Formula & Space group & Case & Method & Result \\
\hline
C15b MgCu4Sn & - & -2% biaxial strain in the (001) plane & PBEsol & electronic density of states near the Fermi level (within about 0.2 eV) 0.150 states/eV per atom; energy relative to the unstrained structure 7.873 meV per atom; average in-plane stress (tensile positive) -4.622 GPa \\
Cu3 Ni1 Zr4 & P4/mmm & - & optB86b-vdW & electronic density of states near the Fermi level (within about 0.2 eV) 1.236 states/eV per atom \\
Bi3 Eu2 & Immm & - & r²SCAN & electronic density of states near the Fermi level (within about 0.2 eV) 1.463 states/eV per atom; spin polarisation near the Fermi level 76.60 %; shear modulus (VRH average) 21.63 GPa; E_Hill 55.13 GPa; highest spin moment of any atom 6.889 Bohr magnetons; polycrystalline Poisson's ratio ν (Hill average) 0.274 \\
Cr2 W1 & Fd-3m & - & PBEsol & electronic density of states near the Fermi level (within about 0.2 eV) 1.522 states/eV per atom \\
TiCrRu5Ir & Amm2 & at 16 GPa & r²SCAN+SOC & electronic density of states near the Fermi level (within about 0.2 eV) 0.928 states/eV per atom \\
Al2 La2 Y1 & Cmmm & - & mBEEF & electronic density of states near the Fermi level (within about 0.2 eV) 1.210 states/eV per atom \\
RhNiCu & P3m1 & - & MVS & electronic density of states near the Fermi level (within about 0.2 eV) 0.932 states/eV per atom; Fermi-surface average of vF 3.716 10⁵ m/s; spin polarisation near the Fermi level -60.63 %; highest spin moment of any atom 0.817 Bohr magnetons \\
B4 In1 Sb5 & Imm2 & - & PBEsol & electronic density of states near the Fermi level (within about 0.2 eV) 0.138 states/eV per atom; shear modulus (VRH average) 49.85 GPa; E_Hill 124.9 GPa; polycrystalline Poisson's ratio ν (Hill average) 0.253; Vickers hardness (empirical model) 7.528 GPa; polycrystalline longitudinal elastic wave velocity vl 4.900 km s⁻¹ \\